{"formula": "HfZr3Se8", "sg": "R-3m, #166", "case": "sheet, 2L", "xc": "r2SCAN+D3(BJ)", "directionally averaged hole effective mass (harmonic mean) [m0]": 0.200}
{"formula": "dipotassium ditelluride", "sg": "P-62m, #189", "case": "Sr-on-K substitution (site 1 of 2), 1 out of 18", "xc": "r2SCAN", "lattice parameter along the a axis [Å]": 9.543, "c-axis lattice parameter [Å]": 6.441, "average distance from the impurity site to the 6 nearest atoms [Å]": 3.341, "volumetric strain based on volume per atom [%]": -1.889}
{"formula": "AgAl3P2Te2", "sg": "P-4m2, #115", "xc": "HSE06", "directionally averaged hole effective mass (harmonic mean) [m0]": 0.607}
{"formula": "Co5Pt3Pd2", "sg": "P4/mmm", "xc": "HSE06", "DOS within ~0.4 eV of EF [states/eV per atom]": 0.446, "spin polarization near the Fermi level [%]": -50.69, "max. atomic spin moment ms [Bohr magnetons]": 2.423}
{"formula": "PtAl4Ge", "sg": "P4/mmm, #123", "case": "(101) face, 6.9 Å slab", "xc": "PBEsol", "specific surface energy [J/m^2]": 1.0}
{"formula": "Mo2Se3Te", "sg": "P-6m2", "case": "Br substituting for Te, 1 in 6", "xc": "MACE-MPA-0+D3(BJ) (machine-learned potential)", "energy of substitution [eV]": -0.2}
{"formula": "YSc4CuS8", "sg": "R3m, #160", "xc": "HSE06", "computed largest gap near EF [eV]": 2.124, "computed gap between the highest occupied and lowest unoccupied levels [eV]": 2.124}
{"formula": "RbZnP", "sg": "P63/mmc, #194", "xc": "PBEsol+U", "remark": "doubtful", "orientationally averaged electronic relative permittivity εr,∞": 8.046, "n_avg (long-wavelength limit, mean over directions)": 2.837}